First-principles data

compound & case & functional & remark & reacting Si···Cl separation at the transition state [Å] & reacting Ta···O separation at the transition state [Å] & reacting Si···O separation at the transition state [Å] & reacting Ta···Cl separation at the transition state [Å] \\
\hline
a-SiO$_{2}$ with a surface OH coverage of 4.1 per nm² & reaction O-[C3H9Si]* + TaCl5 → O-TaCl4* + [C3H9Si]Cl at a full inhibitor layer of (dimethylamino)trimethylsilane (bound by SiMe3(NMe2) + H* → SiC3H9* + C2H7N; 2.8 per nm²), 1.45 nm² of surface per supercell & r²SCAN+rVV10 & an unconfirmed saddle; one patch of a glass that a learned potential made; the slab has a lower form & 3.40 & 2.00 & 2.98 & 2.38 \\